First-principles data

| compound | space group | system | theory | net magnetic moment [μB per atom] |
|---|---|---|---|---|
| orthorhombic TiVO4 (titanium vanadium oxide) | #30 | - | WC | 0.17 |
| cubic Mn3ZnN (manganese zinc nitride) | #221 | - | r²SCAN+rVV10 | 1.70 |
| AuCrS2 | R-3m | (11-20) surface, 7.1 Å film | DFT-LDA | 0.75 |
| awaruite (Ni3Fe) | - | (111) face, 10.2 Å film | revPBE | 1.24 |
| tetragonal CoCu intermetallic | #123 | - | DFT (PBE) | 0.87 |
| Mn2AlB2 MAB phase | Cmmm | (100) surface, 7.2 Å film | DFT (PBEsol) | 0.57 |
| wolframite nickel(II) tungstate (001) | - | 9.8 Å film | DFT (PBEsol) | 0.33 |
| hexagonal Th2CoAu3 intermetallic | #187 | - | DFT (PBEsol) | 0.16 |